KSi (space group P3m1) by HLE17 -> near-Fermi-level density of states (DOS, window half-width ≈ 0.2 eV) 0.291 states/eV per atom, average Fermi velocity 2.996 10⁵ m/s
CdPt5P (space group P4/mmm), cell parameters taken from MgPt5P by TM -> near-Fermi-level density of states (DOS, window half-width ≈ 0.2 eV) 0.437 states/eV per atom
ScZrRuCo (space group P4mm), +2.4% biaxial (100) strain at constant perpendicular cell length by DFT (PBEsol) -> near-Fermi-level density of states (DOS, window half-width ≈ 0.2 eV) 0.437 states/eV per atom, average Fermi velocity 3.310 10⁵ m/s, strain-induced change in total energy 20.71 meV per atom, average in-plane stress (tensile positive) 8.269 GPa
α-Sn (space group Fd-3m), +4.5% shear strain between [110] and [001] by WC -> near-Fermi-level density of states (DOS, window half-width ≈ 0.2 eV) 0.088 states/eV per atom